Calculations on Bi2AlGa (I-42d, #122) with PET-MAD-S 1.6 (machine-learned potential) yield a bulk modulus K of 44 GPa. Calculations on RhBiI6 (C2, #5) with rVV10 yield a bulk modulus K of 15 GPa. Calculations on AlAuLiCa (Cmc2_1, #36) with PET-OMat-S (machine-learned potential) yield a bulk modulus K of 45 GPa. Calculations on Ga7P2Bi3Sb2 (R3m, #160) with PET-MAD-S 1.6 (machine-learned potential) yield a bulk modulus K of 50 GPa. Calculations on AlGa4P4Sb (Imm2, #44) with GFN1-xTB (tight binding) yield a bulk modulus K of 68 GPa. With PBEsol, we obtain for GaPtSi (P4/nmm, #129) a bulk modulus K of 145 GPa. Calculations on In3AgSr2 (Cm, #8) with PBEsol yield a bulk modulus K of 44 GPa. Calculations on Al2GaP3 (Imm2, #44) with GFN1-xTB (tight binding) yield a bulk modulus K of 67 GPa.